First-principles data

At the r2SCAN+U+rVV10 level, Mn<sub>4</sub>(As<sub>3</sub>O<sub>6</sub>)(OH)<sub>5</sub> in P-1 shows an exfoliation energy per unit area of 17.0 meV Å⁻² and an exfoliation energy without dispersion correction of 3.5 meV Å⁻².
According to optB86b-vdW, PbBi<sub>2</sub>O<sub>4</sub> in Pcc2 has an exfoliation energy per unit area of 20.8 meV Å⁻².
According to r2SCAN+D4, Ti<sub>2</sub>Nb<sub>4</sub>N<sub>3</sub>Cl<sub>5</sub>F in Cm has an exfoliation energy per unit area of 11.6 meV Å⁻² and an exfoliation energy without dispersion correction of 2.1 meV Å⁻².
At the r2SCAN+rVV10 level, YSbO<sub>3</sub> in R-3 shows an exfoliation energy per unit area of 14.0 meV Å⁻².
At the r2SCAN+D4 level, 1T-moly disulfide in P-3m1 shows an exfoliation energy per unit area of 22.7 meV Å⁻².
At the r2SCAN+U+rVV10 level, CuAl<sub>2</sub>Si<sub>4</sub>O<sub>12</sub> in P-1 shows an exfoliation energy per unit area of 17.1 meV Å⁻².
At the r2SCAN+rVV10 level, CsNi3Ge3 in P-3m1 shows an exfoliation energy per unit area of 10.8 meV Å⁻².
According to r2SCAN+U+rVV10, Cu<sub>5</sub>CdSi<sub>8</sub>O<sub>20</sub>(OH)<sub>4</sub> in P-1 has an exfoliation energy per unit area of 15.8 meV Å⁻².
According to r2SCAN+rVV10, KSrCa<sub>3</sub>Co<sub>8</sub>GaGe<sub>7</sub> in I4mm has an exfoliation energy per unit area of 31.7 meV Å⁻² and an exfoliation energy without dispersion correction of 23.6 meV Å⁻².
At the r2SCAN+rVV10 level, Ti<sub>4</sub>S<sub>9</sub> in R-3m shows an exfoliation energy per unit area of 24.4 meV Å⁻² and an exfoliation energy without dispersion correction of 7.2 meV Å⁻².
At the r2SCAN+rVV10 level, VS<sub>3</sub> in P2<sub>1</sub>/m shows an exfoliation energy per unit area of 22.1 meV Å⁻² and an exfoliation energy without dispersion correction of 4.5 meV Å⁻².
According to r2SCAN+U+rVV10, Co16MoO6(TeO4)(TeO6)3(TeO3)3 in P1 has an exfoliation energy per unit area of 23.7 meV Å⁻².